trigonal Ag$_7$Au$_2$ (space group P-31m), (0001) surface plane / DFT (r2SCAN) / surface energy σ 0.90 J/m²